{"compound": "ZnTa3B8", "space_group": "P6/mmm", "system": "on the lattice of MgTa3B8", "method": "r2SCAN-L", "DOS within ~0.4 eV of EF [states/eV per atom]": 0.238}